At the r2SCAN level, the (100) surface plane of MnAs in Fm-3m shows an electron work function of 4.66 eV.

At the r2SCAN level, Li5Zn2GaN4 in I-4 shows an incompressibility of 118 GPa.

According to r2SCAN+rVV10, the (0001) surface plane of Pb2MgTeO6 in R-3 has a specific surface energy of 1.15 J/m^2.

According to r2SCAN+rVV10, Ba2Nd2Cd2H in I4/mmm has a rigidity modulus of 14 GPa and a modulus of elasticity in tension of 37 GPa.

At the r2SCAN level, the (100) surface plane of alpha-Zn3P2 in P42/nmc shows a specific surface energy of 0.61 J/m^2.

At the r2SCAN level, Ca2Zn2ThSi3O12 in I41/acd shows a formation energy per atom of -3.01 eV per atom.

At the r2SCAN level, MgNi in Cmcm (remark: the magnetic order is undecided) shows a largest local moment of 0.48 Bohr magnetons, a saturation magnetization of 0.00 T, a modulus of the electron spin polarization P(EF) of 0.00 % and an energy of the lowest non-ferromagnetic order relative to the ferromagnetic state of -3 meV per magnetic atom.

At the LDA level, Ca2IrN in Cmcm shows a density ρ of 6.67 g/cm³, an energy above the convex hull of competing phases of 330 meV per atom and a Fermi-level density of states of 0.35 per eV per atom.

According to r2SCAN+rVV10, Rb3Ta3W13S32 in P-6 has a formation energy per atom of -1.06 eV per atom.

At the r2SCAN level, Pa3Pt in P42/mcm (no spin) shows a formation energy per atom of -0.19 eV per atom.

At the HSE06 level, La2BiInN2 in P63mc shows a calculated lowest direct bandgap of 0.15 eV and a density ρ of 7.06 g/cm³.

At the r2SCAN+rVV10 level, Ag6BiO8 in Fm-3m shows a volume per atom of 16.7 Å³/atom.

According to r2SCAN, CsInO2 in R-3m has a volume per atom of 17.0 Å³/atom.

According to r2SCAN, CsBaSrLaMg8Al8N16 in I-4 has a volume per atom of 12.8 Å³/atom.

According to G0W0@r2SCAN, AlP in P42/mnm has a calculated minimum direct band gap (G0W0+SOC) of 2.96 eV and a smallest vertical gap minus band gap by single-shot GW including spin-orbit effects of 0.07 eV.

According to r2SCAN+U, MnTiO4 in P21/m has a volume per atom of 10.7 Å³/atom.

At the the study of a defect (r2SCAN+rVV10, against HSE06's band edges) level, a Te vacancy in Li5In2SbTe2Se2S4 in P2 shows a formation energy of the defect with the Fermi level at mid-gap, under growth conditions that favour it of 1.81 eV.

At the r2SCAN level, Pa3Si in Pm-3m shows a magnetization M of 0.00 μB per atom.

According to r2SCAN+rVV10, InS in P63/mmc has a weighted surface energy of the Wulff shape of 0.29 J/m^2, a percentage area of the main crystallographic form in the equilibrium habit of 70 %, an equilibrium morphology flatness of 4.29, an elongation of the equilibrium crystal shape of 1, an equilibrium morphology sphericity of 0.66 and a formation energy E_f of 5 nm NPs of -0.609 eV per atom.

At the HSE06+D3 level, Cu2HgSiTe3S in Cm shows a volume per atom of 24.5 Å³/atom.

According to r2SCAN, ThNi2Si2 in I4/mmm has a calculated Eg of 0.00 eV.

At the G0W0@r2SCAN level, Mg3Hg2Se5 in I-4m2 shows a calculated QP gap at the G0W0 level of 1.72 eV.

According to r2SCAN+U, Li3NiFeSc3O8 in C2 has an incompressibility of 140 GPa.

According to r2SCAN+rVV10, AlTaMoO6 in P21/c has a largest local moment of 0.43 Bohr magnetons, a saturation magnetization of 0.00 T and an energy of the lowest non-ferromagnetic order relative to the ferromagnetic state of -28 meV per magnetic atom.

According to r2SCAN, the (041) surface plane of KCuAu4 in Cmmm has an electron work function of 3.75 eV.

At the r2SCAN level, PbZn16Hf15O48 in R3 shows a volume per atom of 11.6 Å³/atom.

At the r2SCAN level, the (100) surface plane of La2GaN3 in C2/c shows a specific surface energy of 1.22 J/m^2.

According to r2SCAN, Cu2ThTi2O7 in C2/m has a high-frequency dielectric constant ε∞ (r2SCAN) of 6.02.

According to r2SCAN, Li3Ti3Ta5Ir8Si8 in Amm2 has a magnetization M of 0.00 μB per atom.

At the r2SCAN level, MnAu6Al2 in C2/m shows a rigidity modulus of 32 GPa and a modulus of elasticity in tension of 88 GPa.

At the RPBE level, the (001) surface plane of SrRhGe3 in P4/nmm (remark: relaxed again to a c axis 7% longer than its try's) shows a DFT-RPBE adsorption energy E_ads of H of -0.12 eV.

According to r2SCAN, Ba5Sc2Nb14O23F2 in I4/mmm has a formation energy per atom of -2.80 eV per atom.